First-principles data

sulvanite-type Cu3TaS4 [P-43m] was studied in DFT (r2SCAN), where its highest longitudinal piezoelectric constant e equals 0.11 C/m2, its piezoelectric coefficient d33 maximized over crystal orientation equals 2.9 pC/N, its maximum shear piezoelectric response d_shear equals 5.0 pC/N, its hydrostatic d coefficient magnitude equals 0.0 pC/N, its effective g33 along the optimum direction equals 52.8 mV m/N and its max. coupling kt² equals 0.4 %.